Computed values

## Mn2AsP2 (P63/mmc)
rev-vdW-DF2 results
volume: 12.9 Å³ per atom

## Ge₃Si₃V₁₀ (P6̄2m)
GGA-PBEsol results
volume: 13.3 Å³ per atom